DFT results

At the r2SCAN level, Fe4AlGe (C2/m) shows a swelling on filling with N of 33.5 %, a mean binding energy of N in the voids of -0.34 eV and an energy above rivals once filled with N of 486 meV per atom.
According to r2SCAN, Mn5FeCo6 (Cmmm) has a swelling on filling with N of 12.1 %, a mean binding energy of N in the voids of 0.42 eV, a N atoms taken up per formula unit of 2, an energy above rivals once filled with N of 129 meV per atom and a size of the change of volume for each N atom added of 8.33 Å³.